Simulation summary

[revPBE] trigonal Sn2SSeTe2 (P3m1), at the lattice parameters of Pt2SSeTe2: DOS within ~0.2 eV of EF = 0.415 states/eV per atom
[PBEsol] rhombohedral RuCo3Si4 (R3), under uniaxial strain of +1% in the [1-100] direction: DOS within ~0.2 eV of EF = 0.612 states/eV per atom, spin polarization near the Fermi level = -37.42 %, maximum local spin moment = 0.247 μ_B, energy relative to the unstrained structure = 0.989 meV per atom, uniaxial stress (+ tensile, − compressive) = 2.747 GPa
[PW91] TiZrN2 (P4/mmm): DOS within ~0.2 eV of EF = 0.419 states/eV per atom, average Fermi velocity = 7.195 10⁵ m/s
[LDA] nickeline (NiAs) (P63/mmc), +2.25% uniaxial strain along [11-20], other dimensions held: DOS within ~0.2 eV of EF = 0.604 states/eV per atom, energy relative to the unstrained structure = 4.657 meV per atom, uniaxial stress (+ tensile, − compressive) = 4.737 GPa
[LDA] monoclinic Mg5Al3 (C2): DOS within ~0.2 eV of EF = 0.429 states/eV per atom
[PBEsol] dyscrasite (Ag3Sb) (Pmm2), +1% isotropic strain within the (001) plane: DOS within ~0.2 eV of EF = 0.275 states/eV per atom, direction-averaged in-plane stress σip (positive for tension) = 1.110 GPa
[MS2] hexagonal InVP2I2 (P-6m2): DOS within ~0.2 eV of EF = 0.392 states/eV per atom
[PBE] orthorhombic Hf4CN3 (Cmmm), +0.5% isotropic strain within the (001) plane: DOS within ~0.2 eV of EF = 0.275 states/eV per atom, energy relative to the unstrained structure = 0.989 meV per atom, direction-averaged in-plane stress σip (positive for tension) = 2.595 GPa
[PBEsol] MoGeSi (I4mm), +3% biaxial strain in the (001) plane (remark: doubtful): DOS within ~0.2 eV of EF = 0.113 states/eV per atom
[LDA] ZrSnS2Se2, atomically thin sheet, -1.2% in-plane biaxial strain: DOS within ~0.2 eV of EF = 0.164 states/eV per atom
[SCAN] SnSb7 (R3m): DOS within ~0.2 eV of EF = 0.361 states/eV per atom
[PBE] Au (Im-3m) (remark: doubtful): DOS within ~0.2 eV of EF = 0.292 states/eV per atom
[PBEsol] orthorhombic dicalcium cuprate (Ca2CuO3) (Immm): DOS within ~0.2 eV of EF = 0.116 states/eV per atom
[r²SCAN] L12 TiAl3 (Pm-3m): DOS within ~0.2 eV of EF = 0.550 states/eV per atom, average Fermi velocity = 5.427 10⁵ m/s, arithmetic mean of the Voigt and Reuss shear moduli = 79.18 GPa, modulus of elasticity (Hill average) = 193.7 GPa, single-crystal elastic constant C11 = 206.8 GPa, single-crystal elastic constant C12 = 71.33 GPa; vs experiment: TiAl3 (tI8, I4/mmm): shear modulus = 93 GPa (polycrystal, average of single-crystal constants), Young's modulus = 215.7 GPa (polycrystal, average of single-crystal constants)
[PBE] tetragonal CoFePt3Ni3 (P-4m2): DOS within ~0.2 eV of EF = 1.153 states/eV per atom, spin polarization near the Fermi level = -70.64 %, maximum local spin moment = 3.083 μ_B
[LAK] TiNbSi2 (Cmmm), -1.2% biaxial strain in the (001) plane: DOS within ~0.2 eV of EF = 0.450 states/eV per atom, energy relative to the unstrained structure = 3.731 meV per atom, direction-averaged in-plane stress σip (positive for tension) = -2.674 GPa